First-principles data

crystal  system  functional  remark  Si 2p3/2 core-level binding energy (CLBE, from the surface's pre-adsorption vacuum level, aligned to one measured peak) [eV]  Si 2p3/2 binding energy shift relative to the substrate peak [eV]
β-Si3N4(0001) with 6.0 NH2 and 6.0 NH per nm²  Si atom (in I3Si; bonded to 3 I, and to N of the surface) of the adsorbed product of the step N-H* + SiI4 → N-SiI3* + HI, coverage 0.67 per nm²  HSE06 ΔSCF on r²SCAN+rVV10 geometries  its lab check passed, but had no case like this; the product may have lower forms  106.77  2.09